{"formula": "Bi2SO6", "sg": "Cmce, orthorhombic", "xc": "r²SCAN", "average volume per atom [Å³ per atom]": 11.8}